Calculated properties

BaCrCuF₇ [C2] was studied in r²SCAN, where its largest local magnetic moment (spin contribution) equals 2.860 μ_B.